First-principles data

When WHfNbO6 (space group P1) (on the lattice of WHfTiO6) is calculated with GGA-PBEsol, the minimum optical phonon frequency ω_min at the Γ point (imaginary modes negative) is 43.52 1/cm.